Computed values

Task: estimate the optB88-vdW result for Sb_{Bi} in La5Cu2Bi (space group I4/mcm) (1/4 substitution) (remark: doubtful: it includes the strain energy of another functional's geometry).
Answer: substitution energy -0.48 eV